DFT results

intermetallic AlIn$_3$ (P6$_3$/mmc, hexagonal) was studied in rev-vdW-DF2, where its density of electronic states g(E) within roughly 0.4 eV on either side of the Fermi level equals 0.464 states/eV per atom.

Within DFT (r2SCAN), LaYSc$_2$Au$_4$In$_4$ (C2/m, monoclinic) is found to have a density of electronic states g(E) within roughly 0.4 eV on either side of the Fermi level of 0.550 states/eV per atom.

intermetallic Zr$_3$ScFe$_2$Pd$_2$ (I4mm, tetragonal) was studied in vdW-DF-cx, where its density of electronic states g(E) within roughly 0.4 eV on either side of the Fermi level equals 0.825 states/eV per atom, its near-E$_F$ spin polarization equals 11.13 % and its largest on-site spin moment equals 1.081 Bohr magnetons.

C16 Zr$_2$Ni was studied in DFT (PBEsol), where its density of electronic states g(E) within roughly 0.4 eV on either side of the Fermi level equals 1.107 states/eV per atom and its ω$_{max}$(Γ) of the simulation cell equals 225.0 cm⁻¹.